Calculated properties

A Cl atom (in Cl3Mo; bonded to Mo; accepting an H bond from O; one of 3 alike) of the adsorbed product of the step O-H* + O-MoCl4* → (O)2MoCl3* + HCl (earlier: MoCl5 binds at O-H and loses Cl as HCl) on amorphous SiO2 with 4.1 OH per nm² (coverage 0.69 per nm²) was studied in HSE06 ΔSCF on r2SCAN+rVV10 geometries (remark: not checked against measurements; one small patch, and a learned potential made the glass; the surface is metastable, as it has a lower form; the product may have lower forms), where its Cl 2p3/2 core-level shift (CLS) from the line of Cl bound to H in gas-phase HCl equals -2.43 eV.

Within DFT (r2SCAN), an O atom (bonded to 2 In, 1 Ga and 1 Zn; to 1 In, 1 Ga and 1 Zn without the defect; 3.69 Å from the defect) at an O vacancy holding two H (charge 0; as two H on metals; the missing O was bonded to 1 In and 2 Ga; nearest metals Ga at 2.0 Å, Ga at 2.2 Å, In at 2.7 Å, In at 3.4 Å and In at 3.6 Å) in amorphous In-Ga-Zn oxide (In:Ga:Zn = 3:1:1) (remark: such values missed their lab check; a learned potential made the glass) is found to have a C_Q(¹⁷O) of 4.09 MHz and an electric field gradient asymmetry parameter of 0.52.

A defect pair of yttrium replacing germanium and the hydrogen interstitial in quartz-type GeO2 (charge 0, C1 symmetry, local vibrational mode: the 2nd highest of 4, a bend or wag of H across its bond to O) was studied in PBEsol at r2SCAN's lattice, where its ω_harm (72-site cell, 1 k-point) equals 1153 cm^-1.

Within r2SCAN on HSE06 geometries, technetium replacing tin in rutile O2Sn (charge +2, spin 1/2, about D2h symmetry, nucleus: O with 3 Sn at 2.04 to 2.10 Å, 3.78 Å from the atom with the most spin, mean of 4 alike) is found to have a nuclear quadrupole coupling constant of ¹⁷O of 6.63 MHz and a Voronoi spin population of the atom of 0.011 electrons.

Within RPBE//rev-vdW-DF2, the reaction H2O2* → OOH* + H* on Mo(110) precovered with 1.7 PhEt per nm² (1.75 nm² cell, PhEt: ethylbenzene) (remark: the search may have missed a lower arrangement of the layer; only an estimate, as no saddle converged; a reactant or product has no intact minimum) is found to have an apparent activation energy relative to the gas-phase reactant of 0.18 eV.

Within rev-vdW-DF2, the reaction Ni(CH2CHCH2)(Cp)* → Ni(CH2CCH2)(Cp)* + H* on Si-terminated NiSi2(111) precovered with 5.2 H per nm² (1.15 nm² cell) (remark: the saddle is mainly another motion than the bond's breaking) is found to have a breaking C-H bond distance at the TS of 2.08 angstrom, a TS imaginary mode frequency with a frozen slab (absolute value) of 81 cm^-1, a net Bader charge of the adsorbate at the transition state of -1.06 e and a ZPE difference between transition state and initial state of -0.15 eV.

Within RPBE on rescaled r2SCAN geometries, the Zn-F pair (Zn on Cu's site and F on Cu's site) in Cu (space group Fm-3m) (108-site supercell, 2.64 Å apart, on lattice sites 2.53 Å apart, sharing 2 host neighbours) (remark: the same calculation in r2SCAN missed its lab check on indium's pairs in Cu and Ag) is found to have a pair binding energy (positive when binding is favorable) of 0.091 eV.

Phosphorus replacing oxygen in beta-Ga2O3 (on the O site with 4 Ga neighbours at a mean 2.01 Å, and after taking an electron on the O site with 3 Ga neighbours at a mean 1.87 Å, net spin 0 μB at charge +7 and 1 μB at charge +6) was studied in DD-r2SCAN (remark: it has rearranged away from the named sites; the same atoms are lower as another defect; one charge is never the lowest (negative U); an unsure charge correction; one vibration describes it poorly; such values missed their lab check), where its Huang–Rhys factor for lattice relaxation after the charge-state change +6 → +7, evaluated in charge state +7 equals 74, its ħω_eff, charge state q = +7, along the +7/+6 configuration coordinate equals 33 meV and its ħω_eff, charge state q = +6, along the +7/+6 configuration coordinate equals 29 meV.

Within TASK on r2SCAN geometries, Sn-doped MgZnO2 (Pmc2₁) with 3.12% of the Mg sites replaced by Sn (6.6×10²⁰ cm⁻³) (ordered alloy, periodically repeated neutral dopants, lattice constants fixed at the undoped r2SCAN values, no SOC) (remark: not checked against measurements; one dopant per cell can't show mixed charge states) is found to have a number of free carriers each dopant contributes to the host bands of 0.00.

Pt2Si (space group I4/mmm) (shear plane (010), shear direction [100], remaining stresses zero) was studied in DFT (r2SCAN) (remark: not checked against measurements; the crystal gives way abruptly), where its engineering shear strain γ at the ideal shear strength equals 3.9 %.

A gain peak (mostly the Si-H stretch of SiH bonded to B, C and two Si) in the infrared difference spectrum (after less before, reacting groups only, field normal to the surface, 20 cm-1 line width) of the step BH3(g) → BH2* + H* (at the two atoms of one dimer (bare Si and bare C)) on adsorbate-free Si(001)-(2x1) (lateral cell size 2.4 nm²) was studied in r2SCAN+rVV10 (remark: not checked against measurements; the product may have lower forms), where its gain in integrated IR intensity per cell, taken as that of one line of matching height equals 12 km/mol.

Within HSE06 on r2SCAN geometries, an O atom (bonded to 1 In, 2 Ga and 1 Zn; 2.85 Å from the defect) at an O vacancy holding two H (charge +2; as one H on metal and a hydroxyl; the missing O was bonded to 2 Ga and 1 Zn; nearest metals Ga at 1.8 Å, Ga at 1.9 Å, Zn at 2.6 Å, Zn at 3.2 Å and Ga at 3.4 Å) in amorphous In-Ga-Zn oxide (In:Ga:Zn = 1:3:6) (remark: such values missed their lab check; a learned potential made the glass) is found to have a C_Q(¹⁷O) of -4.50 MHz.

Within RPBE on rescaled rev-vdW-DF2 geometries, Ta-doped Ru(10-11) (one substitutional Ta in the topmost layer) (remark: the same calculation in rev-vdW-DF2 missed its lab check on pure metals) is found to have a substitution energy E_sub (Ta on the Ru site, elemental solid reference states) of -0.81 eV and an energy of the impurity at this site relative to the same kind of site 4.4 Å deep (negative means more stable here) of -0.06 eV.

A C atom (bonded to 3 H and Ga; C-Ga 2.00 Å; one of 2 alike) of intact adsorbed GaMe3 on hydroxylated (-111) face of monoclinic-phase ZrO2 bearing 4.5 bridging OH groups per square nanometer (at a coverage of 0.75/nm²) was studied in r2SCAN ΔSCF on r2SCAN+rVV10 geometries (remark: its lab check passed, but had no case like this; a bond of the surface opens), where its C 1s core ionization energy (relative to the vacuum level of the surface with no adsorbate, calibrated using one experimental peak) equals 287.84 eV.

Within r2SCAN on HSE06 geometries, a defect pair of fluorine replacing oxygen and fluorine replacing oxygen in zircon (O4SiZr) (spin-1/2 center with charge +1 and roughly C2 symmetry) (remark: this charge is never the stable one) is found to have a net unpaired spin on all fluorine atoms combined of 0.07 electrons, a net unpaired spin on all oxygen atoms combined of 0.15 electrons, a net unpaired spin on all silicon atoms combined of 0.02 electrons and a net unpaired spin on all zirconium atoms combined of 0.76 electrons.

the gas-phase dissociative electron attachment e⁻ + ZnEt2(AsH3) → ZnEt(AsH3)⁻ (as loosely held pieces) + C2H5 was studied in CCSD(T)//ωB97X-D3(BJ) (remark: not checked against measurements), where its reaction threshold energy from thermochemistry at 0 K equals 2.04 eV.

Within transition-state theory on RPBE//r2SCAN+rVV10, the reaction AsH3(g) → AsH2* + H* (dissociative adsorption; AsH2 goes to the Ga atom and H to the As atom) at two top atoms that face each other across a trough (bare Ga and bare As) on clean GaAs(110) surface (1.35 nm² slab cell) (remark: r2SCAN+rVV10 missed its lab check on barriers) is found to have a decadic logarithm of the rate per available site in 1/s, from the gas phase over the barrier, at 1 Torr and 400 °C of -1.1, a decadic logarithm of the rate per available site in 1/s, from the gas phase over the barrier, at 1 Torr and 550 °C of -0.4 and a decadic logarithm of the rate per available site in 1/s, from the gas phase over the barrier, at 1 Torr and 700 °C of 0.1.

Within HISS, C replacing O, with added H, close to the interface of the a-SiO2/a-InGaZnO4 heterostructure, model no. 2 (a-InGaZnO4 side of interface 2, d = 3.4 Å) (remark: one site in one model; includes a wider rearrangement of the stack; an unsure charge correction; its depth differs with its charge; the passivant doesn't stay bonded at the defect; not checked against measurements) is found to have a binding energy E_b referenced to an isolated H atom, positive for a bound state, for the Fermi level at the valence band maximum of amorphous InGaZnO4 of 5.95 eV and a binding energy of H relative to a free H atom (positive if bound), Fermi level at midgap of amorphous InGaZnO4 of 4.17 eV.

Zn2SnO4 (P4122) doped with Zr on 3.12% of the Zn sites (7.7×10²⁰ cm⁻³) (periodic array of neutral dopants, site beside 6 O, at the undoped r2SCAN lattice, site symmetry 2) was studied in DFT (r2SCAN) (remark: not checked against measurements; another form is close in energy, and other methods may prefer it), where its fractional change in the c lattice constant if the supercell were relaxed equals 0.497 %, its fractional change in lattice spacing normal to c if the supercell were relaxed equals 0.462 %, its lattice strain Δa/a_0 normalised by the number of dopant atoms per unit volume equals 6.14 Å^3 and its theoretical lattice-strain component of ΔE_g upon doping equals -0.060 eV.

Within DFT (r2SCAN), cleavage through a sheet of Re on Ta sites in the (10-10) plane of TaN (space group P-6m2) (WC-type structure, 2.95 Re per nm² or 1 per 4 primitive cells of the plane, neutral cell, cut between atomic planes 1.70 Å apart, with N outermost on one side and Ta on the other, with Re in the crystal before cleaving) (remark: r2SCAN probably overstates the clean faces' magnetism) is found to have a q_Bader(Re) of 0.91 e, a minimum Re-N distance of 2.218 angstrom and a sheet-normal dilatation of -0.02 angstrom.

Within r2SCAN+rVV10, a single He atom on free-standing single-layer 1H-MoSe2 with a monovacancy in the upper Se plane (remark: r2SCAN+rVV10 missed its lab check on the few such cases measured) is found to have an E_TS − E_sheet − E_gas for permeation of 4.58 eV, a physisorption energy on the upper side, negative if bound of -0.020 eV and a sieving barrier relative to the upper-side physisorption well of 4.60 eV.

Au on Si's site in 3C-SiC (space group F-43m) (3C polytype, charge -2, spin 1/2, about Cs symmetry, nucleus: Si with 4 C at 1.82 to 1.90 Å, 1.82 Å from the atom with the most spin) was studied in hybrid DFT (HSE06) (remark: the isotropic part lacks core polarization), where its smallest-magnitude principal value of the ²⁹Si hyperfine tensor equals 15.5 MHz, its ²⁹Si hyperfine parameter A_2 (principal values ordered by magnitude) equals 15.7 MHz and its largest-magnitude principal value of the ²⁹Si hyperfine tensor equals 16.2 MHz.

I abstraction from ZrI4* by adsorbed Al(N(CH3)2)2, giving Al(N(CH3)2)2I* and ZrI3*, on D023-structured ZrAl3(110) with Al termination was studied in r2SCAN+rVV10//rev-vdW-DF2 (remark: the same calculation in rev-vdW-DF2 missed its lab check), where its E_a relative to separately adsorbed reactants equals 0.56 eV.

Sn migration by the interstitial mechanism in TiC (space group Fm-3m) was studied in DFT (r2SCAN), where its Bader atomic charge of tin in the transition-state configuration equals 1.07 e, its magnetic moment of Sn at the transition state equals 0 Bohr magnetons, its relaxation volume at the saddle point equals 30.6 Å^3, its shortest Sn–C separation in the transition-state geometry equals 1.96 angstrom and its shortest Sn–Ti separation in the transition-state geometry equals 2.23 angstrom.

the reaction HF* → F* + H* on Al/Cu-terminated θ-CuAl2(101) was studied in r2SCAN+rVV10//rev-vdW-DF2 (remark: the same calculation in rev-vdW-DF2 missed its lab check), where its forward barrier E_a,fwd, referenced to the adsorbed reactant equals 0.03 eV and its apparent activation energy relative to the gas-phase reactant equals -0.24 eV.

Molybdenum replacing zinc in OZn (+3 charge state with 1 unpaired e⁻) was studied in DFT (r2SCAN), where its 5th shortest Mo–O interatomic distance equals 2.18 angstrom and its bond-stretching force constant k between Mo and its 5th closest O atom equals 1.6 eV/Å².

interstitial H near the interface of SiO2 on 4H-SiC(1-100) (5.6 Å into the 4H-SiC from interface 2, bonded to 1 C at charge +1, bonded to 4 Si at charge -1, Fermi level at the VBM of 4H-SiC, against H2 molecules) was studied in hybrid DFT (HSE06) (remark: one site in one model; not checked against measurements), where its formation energy (q = +1) equals 0.63 eV, its formation energy (q = 0) equals 3.01 eV and its formation energy (q = -1) equals 4.16 eV.

Within r2SCAN-D4/SMD//B3LYP-D4, the aqueous reaction HF + H16GeO2Si9 (SMILES O[Si]1(O)[SiH]2[SiH2][SiH]3[SiH2][SiH]([SiH2]2)[SiH2][GeH]1[SiH2]3) → H17FGeO2Si9 (SMILES O[Si](O)(F)[SiH]1[SiH2][SiH]2[SiH2][GeH2][SiH2][SiH]([SiH2]2)[SiH2]1) (pure water as a continuum only, non-dissociated solutes at 1 mol/L) (remark: checked against only a few measurements; the continuum hydrates HF too weakly) is found to have a Gibbs free energy of reaction at 25 °C of -97.2 kJ mol⁻¹.

Rhenium diffusing by the vacancy mechanism in CMo2 (space group Pbcn) (Mo-site substitution plus Mo vacancy, a < c < b cell convention) was studied in optB86b-vdW on r2SCAN geometries (remark: not checked against measurements; activation energies built on it missed their lab check), where its migration energy in the (010) plane equals 2.77 eV, its upper bound on the migration barrier for three-dimensional diffusion equals 3.13 eV and its highest transition-state energy among the impurity hops, referenced to the ground-state impurity–vacancy complex equals 2.77 eV.

Within HSE06 on r2SCAN geometries, an In atom (neighbours O at 2.02, 2.06, 2.12 and 2.13 Å; H at 2.06 Å; nearest metal Zn at 3.27 Å; 2.06 Å from the defect) at an O vacancy holding one H (charge 0; as H on metal; the missing O was bonded to 1 In, 1 Ga and 1 Zn; nearest metals Ga at 1.3 Å, Zn at 2.2 Å, In at 2.3 Å, In at 3.1 Å and Ga at 3.5 Å) in InGaZnO4 quenched into the amorphous state at 270 K ps⁻¹ (remark: not checked against measurements; a learned potential made the glass; it may ionize in a larger cell; this method's Ga and In couplings were 30 to 70% too small in two measured radicals; the isotropic part lacks core polarization; this form is never the stable one in HSE06) is found to have a ¹¹⁵In isotropic hyperfine coupling constant of 275 MHz, a smallest-magnitude eigenvalue of the In-115 hyperfine matrix of 258 MHz, a ¹¹⁵In hyperfine interaction along the principal axis of second-strongest coupling of 260 MHz and a strongest principal hyperfine coupling to the indium-115 nucleus of 308 MHz.

An oxygen-on-nitrogen antisite in N2OSi2 (space group Cmc21) (net magnetization 1 μB (q = -2), 0 μB (q = -3)) was studied in hybrid DFT (HSE06) (remark: one charge is never the lowest (negative U); such values missed their lab check), where its Franck–Condon energy E_FC in final charge state -2, from the ground-state geometry of initial charge state -3 equals 1.77 eV and its Franck–Condon energy E_FC in final charge state -3, from the ground-state geometry of initial charge state -2 equals 1.30 eV.

CH2C(O)CHC(CH)O_ads on iridium (100) was studied in rev-vdW-DF2 (remark: this method missed its lab check), where its E_form (ref. CH4(g), H2O(g), H2(g)) equals 4.39 eV.